Calculated properties

- Cs2CaCl4 (space group I4/mmm): r²SCAN+rVV10 area-weighted mean surface energy from the Wulff construction 0.22 J/m2, percentage of total facet area from the dominant form in the equilibrium morphology 46 %, Wulff shape flatness 1.612, particle elongation (Gibbs–Wulff construction) 1, nanoparticle formation energy (size 5 nm) -2.515 eV atom⁻¹
- CrZrTe4 (space group P2/m): rev-vdW-DF2 area-weighted mean surface energy from the Wulff construction 0.40 J/m2, percentage of total facet area from the dominant form in the equilibrium morphology 51 %, Wulff shape flatness 2.68, particle elongation (Gibbs–Wulff construction) 1.09, equilibrium morphology sphericity 0.78, nanoparticle formation energy (size 5 nm) -0.391 eV atom⁻¹
- In3Te2Se2 (space group P-3m1): r²SCAN+rVV10 area-weighted mean surface energy from the Wulff construction 0.238 J/m2, percentage of total facet area from the dominant form in the equilibrium morphology 59 %, Wulff shape flatness 2.94, particle elongation (Gibbs–Wulff construction) 1, equilibrium morphology sphericity 0.75, nanoparticle formation energy (size 5 nm) -0.441 eV atom⁻¹
- Y5Te7 (space group C2/m): r²SCAN+rVV10 area-weighted mean surface energy from the Wulff construction 0.52 J/m2, percentage of total facet area from the dominant form in the equilibrium morphology 54 %, Wulff shape flatness 1.09, particle elongation (Gibbs–Wulff construction) 1.15, equilibrium morphology sphericity 0.85, nanoparticle formation energy (size 5 nm) -1.519 eV atom⁻¹